Calculated properties

HgMgS2 in P6_3mc by DFT (PBEsol) => formation energy -0.78 eV/atom
CsCl-type AgZn, -2.25% biaxial strain in the (001) plane by r2SCAN meta-GGA (remark: doubtful) => energy relative to the unstrained cell 2.306 meV/atom
Ca2H3NO6 in P-62m by SevenNet-0 (machine-learned potential) => volume 10.1 Å³/atom
AlCuMoNi in Pmmm by rSCAN => density of states within about 0.2 eV of the Fermi level 0.956 states/eV per atom, mean Fermi velocity 2.696 10⁵ m/s